Simulation summary

Formula & Symmetry & Theory & Result \\
\hline
La₂Co₂Ag & Cmmm & r²SCAN & density 7.36 g/cm³; energy above competing phases 49 meV/atom; cohesive energy 4.12 eV/atom; states at Fermi level 0.54 per eV per atom \\
Ti₆Pb₂O & P-3m1 & r²SCAN & density 7.97 g/cm³; energy above competing phases -4 meV/atom; cohesive energy 4.83 eV/atom; states at Fermi level 0.77 per eV per atom \\
Sc₂TaB₆ & P6/mmm & r2SCAN+rVV10 & density 6.51 g/cm³; energy above competing phases -24 meV/atom; cohesive energy 7.04 eV/atom; states at Fermi level 0.17 per eV per atom \\
La₄Cu₃Sb₈ & I-42m & r²SCAN & density 7.18 g/cm³; energy above competing phases -3 meV/atom; cohesive energy 4.06 eV/atom; states at Fermi level 0.35 per eV per atom \\
Y₂MgCo₂ & Immm & r²SCAN & density 5.26 g/cm³; energy above competing phases 66 meV/atom; cohesive energy 3.94 eV/atom; states at Fermi level 0.55 per eV per atom \\
HgGa₂S₂ & R-3m & rev-vdW-DF2 & density 5.47 g/cm³; energy above competing phases 23 meV/atom \\
RaSe₂S & P-42₁m & r2SCAN+rVV10 & density 5.91 g/cm³; energy above competing phases 52 meV/atom; cohesive energy 3.70 eV/atom \\
BaSc₂F₈ & C2 & r2SCAN+rVV10 & density 3.94 g/cm³; energy above competing phases 29 meV/atom; cohesive energy 5.89 eV/atom \\
CaV₄O₈ & C2/m & r2SCAN+U & density 3.75 g/cm³; energy above competing phases 90 meV/atom \\
Er₂OS₂ & P2₁/c & HSE06 & density 7.40 g/cm³; energy above competing phases 19 meV/atom \\
SrIBr & Pnma & r2SCAN+rVV10 & density 4.41 g/cm³; energy above competing phases 65 meV/atom; cohesive energy 3.77 eV/atom \\
BaAl4S7 & Pmn21 & r²SCAN & density 2.82 g/cm³; energy above competing phases -1 meV/atom; cohesive energy 4.62 eV/atom \\